{"compound": "Rh5Sn3", "space_group": "Cmmm", "system": "In substituting for Sn (8-fold site), 1 in 12", "method": "r2SCAN+SOC", "DOS within ~0.4 eV of EF [states/eV per atom]": 0.544}
{"compound": "LiNa₄I₅", "space_group": "Immm", "system": "(100) slab, 4.4-Å-thick slab", "method": "PET-OMat-S (machine-learned potential)", "specific surface energy [J m-2]": 0.13}
{"compound": "CoRuMgGe", "space_group": "F4̄3m", "system": "(110) slab, 18.8-Å-thick slab", "method": "r2SCAN meta-GGA", "E_vac − EF [eV]": 4.25}
{"compound": "NiMoB₂", "space_group": "P2₁/m", "system": "(010) slab, 7.6-Å-thick slab", "method": "r2SCAN meta-GGA", "E_vac − EF [eV]": 4.93}
{"compound": "SnGe5", "space_group": "Pmm2", "system": "Sb substituting for Ge (site 4 of 7), 1 in 20", "method": "r2SCAN meta-GGA", "DOS within ~0.4 eV of EF [states/eV per atom]": 0.192}
{"compound": "RhCoZnSn", "space_group": "F-43m", "method": "PBEsol+DMFT", "long-time d-shell moment in the paramagnet (maximum over sites) [μB]": 0.362, "largest instantaneous d-shell moment m_inst [μB]": 1.380}
{"compound": "Ta2Sn3SSe9", "space_group": "P3m1", "system": "neutral Ta vacancy (site 1 of 2), 45-atom cell", "method": "TASK", "DOS within ~0.4 eV of EF [states/eV per atom]": 0.246}
{"compound": "AgZnGaTe3", "space_group": "Cm", "system": "(010) surface, 4.3 Å film", "method": "r2SCAN meta-GGA", "ionization potential (IP) [eV]": 5.36}
{"compound": "AgPt₇", "space_group": "Fm3̄m", "method": "DFT (PBEsol)", "DOS within ~0.4 eV of EF [states/eV per atom]": 1.168}
{"compound": "melilite-type MnSr₂Ge₂OS₆", "method": "r2SCAN+rVV10", "remark": "not the ground state", "largest on-site spin moment [μB]": 4.321}
{"compound": "perovskite NiLiH₃", "system": "N at the H position, 1 of 24 replaced", "method": "HSE06 hybrid DFT", "remark": "doubtful: the k-mesh, or the interpolation on it, may be too coarse", "total spin magnetic moment of the cell [μB]": 2.005, "largest on-site spin moment [μB]": 0.765}
{"compound": "KP₂BiSe₆", "space_group": "P2₁", "system": "Sn at the Bi position, 1 of 4 replaced", "method": "r2SCAN+rVV10", "remark": "doubtful: it includes the strain energy of another functional's geometry", "ΔE_sub [eV]": 0.67}
{"compound": "NiRb₂S₂", "space_group": "Immm", "method": "MACE-MPA-0+D3(BJ) (machine-learned potential)", "formation energy [eV/atom]": -0.94}
{"compound": "orthorhombic lanthanum ferrite", "space_group": "Pnma", "system": "Ba at the La position, 1 of 8 replaced", "method": "r2SCAN meta-GGA", "cell parameter a [Å]": 5.564, "lattice parameter b [Å]": 7.868, "lattice constant c [Å]": 5.577, "mean distance between the dopant and its 12 nearest neighbours [Å]": 2.885, "relative variation of the volume per atom [%]": -0.696}
{"compound": "gamma-molybdenum monocarbide", "system": "Sr at the Mo position, 1 of 18 replaced", "method": "DFT (PBEsol)", "cell parameter a [Å]": 2.925, "lattice constant c [Å]": 2.825, "mean distance between the dopant and its 6 nearest neighbours [Å]": 2.395, "relative variation of the volume per atom [%]": 3.060}
{"compound": "Ir₅NbTa₄", "space_group": "P4/mmm", "system": "(110) slab, 8.1-Å-thick slab", "method": "r2SCAN+SOC", "E_vac − EF [eV]": 4.66}
{"compound": "Ga₃Co₂Fe₃", "space_group": "R3m", "system": "neutral Co-on-Ga antisite defect (site 3 of 3), 48 atoms/cell", "method": "r2SCAN meta-GGA", "largest on-site spin moment [μB]": 2.929}
{"compound": "V₂TiZrN₄", "space_group": "R3m", "method": "MGGAC", "remark": "doubtful: the cells may be in different spin or electronic states, so their differences needn't come from the stated change", "DOS within ~0.4 eV of EF [states/eV per atom]": 0.575}
{"compound": "Zn₅CdO₆", "space_group": "Pm", "system": "Mn at the Zn position (site 4 of 5), 1 of 10 replaced", "method": "HSE06 hybrid DFT", "remark": "doubtful", "calculated maximum gap around the Fermi energy [eV]": 1.107}
{"compound": "Al₅NiIrRu₃", "space_group": "P4mm", "system": "Fe at the Ni position, 1 of 4 replaced", "method": "DFT (PBEsol)", "cell parameter a [Å]": 2.972, "lattice constant c [Å]": 14.65, "mean distance between the dopant and its 14 nearest neighbours [Å]": 2.699, "relative variation of the volume per atom [%]": 0.023}
{"compound": "stannite SnHgCu₂Te₄", "system": "Na at the Hg position, 1 of 4 replaced", "method": "DFT (PBEsol)", "ΔE_sub [eV]": -0.58}
{"compound": "neptunium (Np)", "space_group": "P4/nmm", "system": "(100) slab, 11.4-Å-thick slab", "method": "r2SCAN meta-GGA", "specific surface energy [J m-2]": 1.92}
{"compound": "zinc gallium selenide (ZnGa₂Se₄)", "space_group": "Fd3̄m", "method": "DFT (PBEsol)", "longitudinal sound velocity vl (polycrystalline) [km/s]": 4.319, "polycrystalline transverse sound velocity [km/s]": 2.178, "Debye temperature from elastic constants [K]": 261.1}
{"compound": "AgScRbCsF₆", "space_group": "R3", "method": "r2SCAN meta-GGA", "conduction-band effective mass [m0]": 0.58}